DFT results

formula & space group & functional & volume per atom [Å^3/atom] \\
\hline
tetragonal InAu$_{2}$Pd & I$\bar{4}$m2 & optB86b-vdW & 17.5 \\